Calculated properties

Crystal	Case	Method	Remark	Ga-69 isotropic HFCC [MHz]	⁶⁹Ga principal HFCC (smallest in magnitude) [MHz]	⁶⁹Ga HFC tensor principal value of intermediate magnitude [MHz]	⁶⁹Ga hyperfine principal value (largest in magnitude) [MHz]
amorphous InGaZnO4	Ga atom (neighbours O at 1.86, 1.88 and 1.89 Å; H at 1.56 Å; nearest metal Ga at 3.05 Å; 1.56 Å from the defect) at an O vacancy holding two H (charge +1; as one H on metal and a hydroxyl; the missing O was bonded to 1 In and 2 Ga; nearest metals Ga at 2.0 Å, Ga at 2.2 Å, In at 2.3 Å, Zn at 2.9 Å and Zn at 3.0 Å)	LAK on r2SCAN geometries	not checked against measurements; a learned potential made the glass; it may ionize in a larger cell; the isotropic part lacks core polarization; this form is never the stable one in HSE06	170	163	163	185
Ga2O3 in the amorphous state	Ga atom (neighbours O at 1.87, 1.89, 1.94, 1.98 and 2.17 Å; nearest metal Ga at 2.83 Å; 1.9 Å from the defect) at an O vacancy (charge +1; the missing O was bonded to 3 Ga; nearest metals Ga at 1.8 Å, Ga at 1.9 Å, Ga at 2.2 Å, Ga at 3.4 Å and Ga at 3.5 Å)	DFT-r2SCAN	not checked against measurements; a learned potential made the glass; this method's Ga and In couplings were 30 to 70% too small in two measured radicals; the isotropic part lacks core polarization; this form is never the stable one in HSE06	182	168	169	210